{"compound": "Mo2SSe2Te", "space_group": "#156", "system": "lattice parameters set to Hf2SSe2Te values", "method": "HSE06", "total magnetic moment per atom [μB per atom]": 0.67}
{"compound": "BaMn2Bi2 intermetallic", "space_group": "#139", "system": "under an applied pressure of 1.5 GPa", "method": "HSE06", "total magnetic moment per atom [μB per atom]": 0.00}
{"compound": "MgFePt2", "space_group": "P4/mmm", "system": "+1% biaxial strain in the (001) plane", "method": "r2SCAN+SOC", "total magnetic moment per atom [μB per atom]": 0.95}
{"compound": "CoGa2Se4 (cobalt gallium selenide)", "space_group": "#121", "system": "(001) biaxial strain, ε_∥ = +1.5%, ε_⊥ = 0", "method": "HSE06", "total magnetic moment per atom [μB per atom]": 0.00}
{"compound": "Na2MoOBr5", "space_group": "I4mm", "method": "LDA", "remark": "not the ground state", "total magnetic moment per atom [μB per atom]": 0.11}
{"compound": "ZrFe4Au intermetallic", "space_group": "#216", "method": "r2SCAN", "total magnetic moment per atom [μB per atom]": 1.53}
{"compound": "Fe3PdP (iron palladium phosphide)", "space_group": "#221", "method": "r2SCAN", "total magnetic moment per atom [μB per atom]": 1.73}
{"compound": "Sc4TiNbIn6", "space_group": "I4/mmm", "method": "WC", "remark": "doubtful", "total magnetic moment per atom [μB per atom]": 0.00}
{"compound": "ZrTiVS6 (zirconium titanium vanadium sulfide)", "space_group": "#8", "system": "lattice parameters set to ZrTiSnS6 values", "method": "HSE06+D3(BJ)", "total magnetic moment per atom [μB per atom]": 0.11}
{"compound": "PdNiF6", "space_group": "R-3", "method": "PBE0", "total magnetic moment per atom [μB per atom]": 0.25, "experiment": "saturation moment per atom 0.177 μB (LiSbF6 type, 4.2 K, magnetization vs 1/H)"}
{"compound": "Co2PdPt5 intermetallic", "space_group": "#139", "system": "[001] axis strained by +2.4%, remaining dimensions unchanged", "method": "LDA (VWN)", "total magnetic moment per atom [μB per atom]": 0.71}
{"compound": "europium disilicide", "space_group": "#191", "method": "HSE06", "remark": "not the ground state; doubtful: it relaxed to a cell whose proportions differ from the given one's by over 8%", "total magnetic moment per atom [μB per atom]": 2.30}